We ran r²SCAN on triclinic Zn₂Sn₂P₃Sb [P1] and found that its atomic volume is 25 Å³ per atom.
When tetragonal ZrNbNi₂Si₄ [P4mm] is calculated with SevenNet-l3i5 (machine-learned potential), the atomic volume is 14 Å³ per atom.